DFT results

Compound & Space group & Case & Functional & Remark & Principal ⁴⁵Sc hyperfine value (smallest in size) [MHz] & Principal ⁴⁵Sc hyperfine value (middle in size) [MHz] & Principal ⁴⁵Sc hyperfine value (largest in size) [MHz] & Core-polarization part of the isotropic ⁴⁵Sc hyperfine coupling [MHz] \\
\hline
monoclinic HfO₂ & #14 & nearest-neighbor Sc_Hf–S_O pair, charge 0, spin 1/2, on the O site with 3 Hf at a mean 2.08 Å, about C1 symmetry, nucleus: Sc with 6 O at 2.06 to 2.39 Å and 1 S at 2.41 Å, part of the defect, 2.41 Å from the atom with the most spin & HSE06 & transition-metal guests' couplings missed their lab check; this charge is never the stable one & 6.06 & 6.78 & 20.9 & -1.80 \\
HfZrO₄ & #7 & nearest-neighbor W_Hf–Sc_Hf pair, polar orthorhombic phase, Hf and Zr in alternate (001) planes, charge 0, spin 1/2, about C1 symmetry, nucleus: Sc with 7 O at 2.06 to 2.49 Å, part of the defect, 3.57 Å from the atom with the most spin & HSE06 & transition-metal guests' couplings missed their lab check & 0.38 & -0.64 & -0.85 & -0.11 \\